Calculated properties

With r2SCAN, we obtain for orthorhombic Zn2PtSc (space group No. 59) a Zn NQCC (absolute value) of 7.16 MHz and a highest zero-field quadrupole resonance frequency of the Zn nuclei of 2.04 MHz.
With r2SCAN, we obtain for BaZn2Ga (space group R-3m) a Zn NQCC (absolute value) of 14.0 MHz, a highest zero-field quadrupole resonance frequency of the Zn nuclei of 4.20 MHz, a principal component of the electric field gradient at the gallium site of 2.37 ×10²¹ V/m², a (V_xx − V_yy)/V_zz at the Ga site of 0.00, a Ga NQCC (absolute value) of 9.80 MHz and a highest zero-field quadrupole resonance frequency of the Ga nuclei of 4.90 MHz.
Calculations on tetragonal NbHf2Mg (space group No. 123) with r2SCAN yield a Hf NQCC (absolute value) of 719 MHz, a highest zero-field quadrupole resonance frequency of the Hf nuclei of 154 MHz, a principal component of the electric field gradient at the niobium site of 8.99 ×10²¹ V/m², a (V_xx − V_yy)/V_zz at the Nb site of 0.00, a Nb NQCC (absolute value) of 69.6 MHz and a highest zero-field quadrupole resonance frequency of the Nb nuclei of 11.6 MHz.
Calculations on filled beta-Mn-type Ni2Mo3N with r2SCAN yield a Ni NQCC (absolute value) of 1.46 MHz, a highest zero-field quadrupole resonance frequency of the Ni nuclei of 0.729 MHz, a principal component of the electric field gradient at the nitrogen site of 0.19 ×10²¹ V/m², a (V_xx − V_yy)/V_zz at the N site of 0.00, a N NQCC (absolute value) of 0.093 MHz and a highest zero-field quadrupole resonance frequency of the N nuclei of 0.070 MHz.
With r²SCAN+U, we obtain for monoclinic MnBiLi4O6 (space group No. 5) a Mn NQCC (absolute value) of 50.8 MHz and a highest zero-field quadrupole resonance frequency of the Mn nuclei of 15.2 MHz.
With r2SCAN, we obtain for NaCuNpSe3 (space group Cmcm) a Cu NQCC (absolute value) of 2.59 MHz and a highest zero-field quadrupole resonance frequency of the Cu nuclei of 1.40 MHz.
Calculations on ThRu2Si2 (space group I4/mmm) with r2SCAN yield a Ru NQCC (absolute value) of 27.3 MHz, a highest zero-field quadrupole resonance frequency of the Ru nuclei of 8.19 MHz, a principal component of the electric field gradient at the silicon site of 2.14 ×10²¹ V/m² and a (V_xx − V_yy)/V_zz at the Si site of 0.00.
Calculations on trigonal Nb2MnBa3O9 (space group No. 164) with r²SCAN+U yield a Nb NQCC (absolute value) of 8.15 MHz and a highest zero-field quadrupole resonance frequency of the Nb nuclei of 1.36 MHz.
Calculations on rhombohedral InBiO3 (space group No. 148) with r2SCAN yield an In NQCC (absolute value) of 51.5 MHz, a highest zero-field quadrupole resonance frequency of the In nuclei of 8.58 MHz, a principal component of the electric field gradient at the oxygen site of 4.84 ×10²¹ V/m², a (V_xx − V_yy)/V_zz at the O site of 0.50, an O NQCC (absolute value) of 2.99 MHz and a highest zero-field quadrupole resonance frequency of the O nuclei of 0.859 MHz.
With r2SCAN, we obtain for monoclinic TcBa2F8 (space group No. 12) a Tc NQCC (absolute value) of 21.4 MHz and a highest zero-field quadrupole resonance frequency of the Tc nuclei of 3.55 MHz.
With r2SCAN, we obtain for hexagonal Ta3MnS6 (space group No. 182) a S NQCC (absolute value) of 4.68 MHz and a highest zero-field quadrupole resonance frequency of the S nuclei of 2.47 MHz.
Calculations on trigonal PtLaSb (space group No. 156) with r²SCAN+rVV10 yield a Sb NQCC (absolute value) of 181 MHz and a highest zero-field quadrupole resonance frequency of the Sb nuclei of 54.4 MHz.